First-principles data

Crystal & Symmetry & Case & Theory & Remark & Result \\
\hline
KTe₂Zr & R3m, No. 160 & - & PBEsol & - & lowest Γ-point phonon frequency excluding acoustic modes (imaginary reported as negative) 93.51 cm^-1 \\
TaCo & Pm-3m & - & PBEsol & not the ground state & length of lattice vector a 3.037 Å; theoretical density 14.22 g/cm^3; mean nearest-neighbour distance 2.630 Å; smallest first-neighbour distance of tantalum 2.630 Å; longest Ta–X distance (X = first-shell neighbor) 2.630 Å \\
RbAsF4 & C2 & - & r2SCAN & doubtful & directional harmonic mean hole mass ⟨1/m_h*⟩⁻¹ 7.551 m0 \\
LiO₂Ta & P6₃/mmc, No. 194 & - & DD-r2SCANH & - & computed direct gap E_g,dir 2.854 eV \\
Al₅CuFe₄ & P4/mmm, No. 123 & - & MACE-MPA-0 (machine-learned potential) & - & c44 126.1 GPa; ν_VRH 0.251; longitudinal wave velocity of the polycrystalline aggregate 6.562 km s⁻¹; aggregate shear-wave velocity V_S 3.782 km s⁻¹; θ_D^el 547.3 K \\
FeNiPt₂ & Pmmm, No. 47 & - & WC & - & density of electronic states g(E) within roughly 0.2 eV on either side of the Fermi level 1.147 states/eV per atom; ⟨v_F⟩ 3.000 10⁵ m/s; electron spin polarization in an energy window around E_F -23.49 %; maximum local spin moment 2.960 μ_B \\
MoSn3S7Te & P3m1 & - & r2SCAN+rVV10 & - & theoretical density 4.881 g/cm^3; mean nearest-neighbour distance 2.568 Å; length of lattice vector a 3.612 Å; unit-cell parameter c 24.21 Å; average distance from the Mo site to its 6 nearest neighbors 2.488 Å \\
As₂MnNiSr & I-4m2, No. 119 & - & r2SCAN & without LO-TO splitting & maximum zone-center phonon frequency (no LO-TO splitting) 262 cm^-1 \\
N₂TiZr & C2/m, No. 12 & - & r2SCAN & - & average distance from the Ti site to its 6 nearest neighbors 2.176 Å \\
antiperovskite Sc3InN & Pm-3m & - & PBEsol & - & density of electronic states g(E) within roughly 0.2 eV on either side of the Fermi level 0.461 states/eV per atom; Voigt–Reuss–Hill shear modulus 89.29 GPa; Young's modulus (Voigt–Reuss–Hill average) 212.8 GPa; c11 234.3 GPa; c12 55.57 GPa; c44 89.25 GPa \\
PtS₆Sn₂ & C2/m, No. 12 & -0.5% equibiaxial strain in (001) & PET-OMat-S+D3(BJ) (machine-learned potential) & - & E(ε) − E(0) 0.264 meV/atom; mean in-plane stress σ_∥ (positive = tensile) -0.430 GPa \\
AlPbY₄Zn₄ & P4/m, No. 83 & -1.6% equibiaxial strain in (100) & HSE06 & - & mean atomic volume 22 Å3/atom \\